Calculated properties

DFT (LDA) run on Mg/Mo co-substituted Pca2₁ ZrO2 (Mg on 6.25% of cation sites, Mo on 6.25% of cation sites), fully relaxed, one Zr28Mg2Mo2O64 SQS, uniform shift-across (SA) switching path through Pbcm, O passing through the cation planes (remark: not checked against measurements) finished: ferroelectric switching energy barrier = 112.3 meV per formula unit, energy of the switched state relative to the initial state, with the dopant sites unchanged = 2.9 meV per formula unit, switched charge density along c divided by two (P_s) = 67.4 μC/cm²